Calculated properties

Formula	Symmetry	System	Theory	Remark	Result
rhombohedral CsMoI₄	R3m, No. 160	-	r2SCAN+rVV10	-	volume 42.9 Å³/atom
RbBiHf2O6	Cm	-	HSEsol	-	calculated band gap 5.06 eV
orthorhombic Li₅BO₄	Pmmn, No. 59	-	a learned potential, on a structure that the potential relaxed and DFT didn't	-	equilibrium volume V0 from ML force field relaxation only (no DFT relaxation) 7.84 Å³/atom; MLIP formation energy (MLIP-relaxed structure, no DFT relaxation) -2.359 eV per atom; MLIP energy above competing phases (MLIP-relaxed structure, no DFT relaxation) 45 meV atom⁻¹
orthorhombic Sr₃V₂H₂O₅	Immm, No. 71	-	r2SCAN fit to orders, mean field	-	MFA antiferromagnetic transition temperature T_N by energy-mapping analysis 607 K
orthorhombic HfGeS₃	Pnma, No. 62	-	hybrid DFT (HSE06)	-	calculated lowest direct bandgap 1.71 eV
tetragonal Rb₂PtCl₅	P4/mmm, No. 123	-	HSEsol	-	net magnetic moment μ 0.06 μ_B/atom
AlV2BO8	P212121	no spin	DFT (r2SCAN)	-	calculated band gap 3.49 eV
NiAs-type TiSe	P63/mmc	-	DFT (PBE)	-	G 69 GPa; modulus of elasticity in tension 173 GPa
orthorhombic scandium vanadate	Cmcm, No. 63	-	DFT (r2SCAN)	-	net magnetic moment μ 0.00 μ_B/atom
NaLaO2	I41/amd	-	G0W0 with the Bethe-Salpeter equation (from r2SCAN)	-	calculated optical band gap (G0W0-BSE) 4.83 eV; energy of the lowest-lying direct excitonic state at the G₀W₀+BSE level 4.83 eV; calculated binding energy of the exciton associated with the optical gap 0.36 eV
monoclinic sodium dithionate	C2/m, No. 12	-	DFT (PBE)	-	volume 13.8 Å³/atom
trigonal Ag₃I₂Br	P3̄m1, No. 164	-	r2SCAN+rVV10	-	volume 26.4 Å³/atom
cubic sodium ferrate	Fd3̄m, No. 227	-	DFT (PBE)	-	net magnetic moment μ 0.00 μ_B/atom
tetragonal LuZrHgGa₂	P4/mbm, No. 127	without spin polarization	DFT (r2SCAN)	-	ΔEf -0.54 eV per atom
Ca2Fe2O5	Pmc21	-	r2SCAN+U+rVV10	-	magnetic energy difference ΔE = E_other − EFM (lowest-energy other order) -227 meV per magnetic atom
orthorhombic potassium pentafluoroantimonate(III)	Cmcm, No. 63	-	DFT (r2SCAN)	-	ΔEf -2.83 eV per atom
trigonal NaZr₂N₃	P3̄m1, No. 164	-	DFT (r2SCAN)	-	density 5.30 g/cm3; crystal binding energy relative to isolated atoms 6.07 eV per atom
trigonal KNiAu₃(CN)₆	P312, No. 149	-	DFT (r2SCAN)	the magnetic order is undecided	maximum local magnetic moment 1.68 Bohr magnetons; magnetisation μ0M 0.08 T; magnetic energy difference ΔE = E_other − EFM (lowest-energy other order) 0.0 meV per magnetic atom
monoclinic Li₅Pt₂H₁₂	C2, No. 5	-	DFT (r2SCAN)	-	contribution of hydrogen s orbitals to the density of states at the Fermi level 0.064 per eV per atom of any kind
CsMnVO4	R-3m	-	PBE+U	-	calculated lowest direct bandgap 3.43 eV
double perovskite Sr₂YOsO₆	-	-	DFT (r2SCAN)	-	volume 13.8 Å³/atom
Ni2Be3Si	P-3m1	-	DFT (PBE)	-	ΔEf -0.34 eV per atom
cubic TiNi₂Cd	Fm3̄m, No. 225	-	DFT (r2SCAN)	-	G 49 GPa; modulus of elasticity in tension 133 GPa
tetragonal ScVH₆	P4/mmm, No. 123	-	DFT (PBEsol)	the magnetic order is undecided	net magnetic moment μ 0.04 μ_B/atom
tetragonal V₅OsSi₂	P4̄m2, No. 115	-	DFT (r2SCAN)	-	net magnetic moment μ 0.00 μ_B/atom
hexagonal SrCdGe	P6₃/mmc, No. 194	-	DFT (r2SCAN)	-	bulk modulus B0 44 GPa
K2CO3	Fmm2	-	DFT (r2SCAN)	-	net magnetic moment μ 0.00 μ_B/atom
SrCaSe2	R-3m	-	r2SCAN+rVV10	-	density 4.23 g/cm3; energy above the convex hull of competing phases 10 meV atom⁻¹; crystal binding energy relative to isolated atoms 4.74 eV per atom
orthorhombic AgAuS	Cmcm, No. 63	-	HSEsol	-	calculated band gap 1.37 eV
monoclinic TiMn₅Ga₃Sn	Pm, No. 6	-	r2SCAN+rVV10	-	maximum local magnetic moment 3.58 Bohr magnetons; magnetisation μ0M 1.18 T; magnitude of the spin polarisation of the Fermi-level density of states 24 %; magnetic energy difference ΔE = E_other − EFM (lowest-energy other order) 4 meV per magnetic atom
trigonal Be₂GaPTe₂	P3m1, No. 156	-	DFT (r2SCAN)	-	bulk modulus B0 67 GPa
triclinic NaMn(OH)₄	P1̄, No. 2	-	r2SCAN+rVV10	-	ΔEf -1.47 eV per atom